Calculated properties

amorphous InGaZnO₄, Zn atom (bonded to 5 O at 1.90 to 2.43 Å), sample 3, generated by quenching, no defect introduced | LAK on r2SCAN geometries (remark: such values missed their lab check; a learned potential made the glass; the sign means little, as η is near 1) | C_Q(⁶⁷Zn) 41.1 MHz
amorphous In-Ga-Zn oxide (In:Ga:Zn = 1:1:2), Zn atom (bonded to 4 O; to 5 O without the defect; 2.24 Å from the defect) at an O vacancy (charge 0; the missing O was bonded to 1 Ga and 3 Zn; nearest metals Ga at 1.4 Å, Zn at 1.7 Å, Zn at 2.0 Å, Zn at 2.2 Å and In at 2.9 Å) | r2SCAN meta-GGA (remark: such values missed their lab check; a learned potential made the glass) | C_Q(⁶⁷Zn) -16.6 MHz | electric field gradient asymmetry parameter 0.63
amorphous indium-zinc oxide (1:1 In:Zn), Zn atom (bonded to 4 O; 3.33 Å from the defect) at interstitial H (charge -1; as H on metal; nearest metals Zn at 1.7 Å, Zn at 1.8 Å, In at 2.2 Å, Zn at 3.3 Å and Zn at 3.3 Å) | r2SCAN meta-GGA (remark: such values missed their lab check; a learned potential made the glass; usually not the lowest form at this charge; includes a lasting rearrangement of the glass) | C_Q(⁶⁷Zn) -23.9 MHz | electric field gradient asymmetry parameter 0.49
In-Ga-Zn oxide (amorphous, 1:1:4 metal atomic ratio), Zn atom (bonded to 3 O; to 4 O without the defect; 2.46 Å from the defect) at an O vacancy (charge +2; the missing O was bonded to 1 In and 3 Zn; nearest metals In at 2.0 Å, Zn at 2.4 Å, Zn at 2.4 Å, Zn at 2.5 Å and Zn at 3.1 Å) | HSE06 on r2SCAN geometries (remark: such values missed their lab check; a learned potential made the glass) | C_Q(⁶⁷Zn) 52.9 MHz
amorphous In-Ga-Zn oxide (In:Ga:Zn = 3:1:2), Zn atom (bonded to 4 O; 2.93 Å from the defect) at an O vacancy (charge 0; the missing O was bonded to 2 In, 1 Ga and 1 Zn; nearest metals In at 1.5 Å, In at 1.7 Å, Ga at 2.3 Å, Zn at 2.9 Å and Ga at 3.4 Å) | HSE06 on r2SCAN geometries (remark: such values missed their lab check; a learned potential made the glass; includes a lasting rearrangement of the glass) | C_Q(⁶⁷Zn) -29.1 MHz
In-Ga-Zn oxide (amorphous, 1:3:2 metal atomic ratio), Zn atom (bonded to 4 O at 1.93 to 2.00 Å), sample 7, generated by quenching, no defect introduced | LAK on r2SCAN geometries (remark: such values missed their lab check; a learned potential made the glass) | C_Q(⁶⁷Zn) 15.2 MHz
amorphous In-Ga-Zn oxide (In:Ga:Zn = 3:2:1), Zn atom (bonded to 4 O; 3.68 Å from the defect) at interstitial H (charge +1; as a hydroxyl; nearest metals Ga at 2.4 Å, Zn at 2.5 Å, Ga at 3.1 Å, In at 3.2 Å and Zn at 3.7 Å) | r2SCAN meta-GGA (remark: such values missed their lab check; a learned potential made the glass) | C_Q(⁶⁷Zn) 20.7 MHz | electric field gradient asymmetry parameter 0.56
amorphous indium-zinc oxide (1:3 In:Zn), Zn atom (bonded to 5 O; 3.66 Å from the defect) at interstitial H (charge -1; as H on metal; nearest metals Zn at 1.6 Å, Zn at 1.8 Å, In at 2.2 Å, Zn at 2.6 Å and Zn at 3.4 Å) | r2SCAN meta-GGA (remark: such values missed their lab check; a learned potential made the glass; usually not the lowest form at this charge; includes a lasting rearrangement of the glass) | C_Q(⁶⁷Zn) -8.6 MHz | electric field gradient asymmetry parameter 0.47
amorphous Ga-Zn oxide (Ga:Zn = 1:1), Zn atom (bonded to 4 O; 2.68 Å from the defect) at an O vacancy holding two H (charge +2; as one H on metal and a hydroxyl; the missing O was bonded to 2 Ga and 1 Zn; nearest metals Ga at 1.7 Å, Ga at 2.1 Å, Zn at 2.2 Å, Zn at 3.3 Å and Zn at 3.5 Å) | HSE06 on r2SCAN geometries (remark: such values missed their lab check; a learned potential made the glass) | C_Q(⁶⁷Zn) -24.8 MHz
amorphous Ga-Zn oxide (Ga:Zn = 1:5), Zn atom (bonded to 4 O; 3.56 Å from the defect) at an O vacancy holding one H (charge -1; as H on metal; the missing O was bonded to 4 Zn; nearest metals Zn at 1.8 Å, Zn at 1.8 Å, Zn at 2.2 Å, Zn at 2.7 Å and Zn at 3.3 Å) | r2SCAN meta-GGA (remark: such values missed their lab check; a learned potential made the glass; metals trap two of the electrons, and in HSE06 such forms are almost never as stable as charge +1) | C_Q(⁶⁷Zn) 35.2 MHz | electric field gradient asymmetry parameter 0.84
amorphous gallium-zinc oxide (1:2 Ga:Zn), Zn atom (bonded to 4 O at 1.93 to 2.20 Å), sample 2, generated by quenching, no defect introduced | LAK on r2SCAN geometries (remark: such values missed their lab check; a learned potential made the glass) | C_Q(⁶⁷Zn) 30.6 MHz
In-Ga-Zn oxide (amorphous, 1:3:6 metal atomic ratio), Zn atom (bonded to 4 O; 3.88 Å from the defect) at an O vacancy (charge 0; the missing O was bonded to 1 In, 2 Ga and 1 Zn; nearest metals Ga at 1.6 Å, Ga at 1.7 Å, Zn at 1.8 Å, In at 2.8 Å and Ga at 3.2 Å) | LAK on r2SCAN geometries (remark: such values missed their lab check; a learned potential made the glass) | C_Q(⁶⁷Zn) 23.9 MHz
In-Ga-Zn oxide (amorphous, 2:1:3 metal atomic ratio), Zn atom (bonded to 4 O; to 5 O without the defect; 2.30 Å from the defect) at interstitial H (charge -1; as a hydroxyl; nearest metals Zn at 2.3 Å, Zn at 2.4 Å, Zn at 2.5 Å, In at 2.5 Å and Zn at 2.7 Å) | r2SCAN meta-GGA (remark: such values missed their lab check; a learned potential made the glass; it may ionize in a larger cell; metals trap two of the electrons, and in HSE06 such forms are almost never as stable as charge +1; includes a lasting rearrangement of the glass) | C_Q(⁶⁷Zn) 13.8 MHz | electric field gradient asymmetry parameter 0.52
amorphous indium-zinc oxide (1:5 In:Zn), Zn atom (bonded to 3 O and 1 H; to 4 O without the defect; 1.71 Å from the defect) at interstitial H (charge -1; as H on metal; nearest metals Zn at 1.6 Å, Zn at 1.7 Å, Zn at 2.4 Å, Zn at 2.6 Å and Zn at 3.1 Å) | LAK on r2SCAN geometries (remark: such values missed their lab check; a learned potential made the glass; usually not the lowest form at this charge) | C_Q(⁶⁷Zn) 35.1 MHz
In-Ga-Zn oxide (amorphous, 5:1:6 metal atomic ratio), Zn atom (with a share of the trapped electrons; neighbours O at 1.93, 2.03 and 2.08 Å; nearest metal In at 2.59 Å; 4.19 Å from the defect) at interstitial H (charge -1; as a hydroxyl; nearest metals In at 2.6 Å, Zn at 2.6 Å, In at 2.7 Å, Zn at 2.7 Å and In at 2.8 Å) | HSE06 on r2SCAN geometries (remark: such values missed their lab check; a learned potential made the glass; the structure isn't a minimum in HSE06; it may ionize in a larger cell; metals trap two of the electrons, and in HSE06 such forms are almost never as stable as charge +1) | C_Q(⁶⁷Zn) 13.5 MHz | electric field gradient asymmetry parameter 0.82
In-Ga-Zn oxide (amorphous, 1:4:1 metal atomic ratio), Zn atom (bonded to 6 O; to 4 O without the defect; 3.45 Å from the defect) at an O vacancy (charge 0; the missing O was bonded to 1 In and 2 Ga; nearest metals In at 1.1 Å, Ga at 1.5 Å, Ga at 3.2 Å, Ga at 3.3 Å and Ga at 3.4 Å) | HSE06 on r2SCAN geometries (remark: such values missed their lab check; a learned potential made the glass; includes a lasting rearrangement of the glass) | C_Q(⁶⁷Zn) 18.8 MHz